Computed values

Calculations on Ba2AlF7 in No. 84 with DFT-r2SCAN yield a high-frequency relative permittivity of 2.09, a wavenumber of the lowest optical phonon at the Γ point of 61 1/cm and a maximum zone-center phonon frequency with LO-TO splitting of 675 1/cm.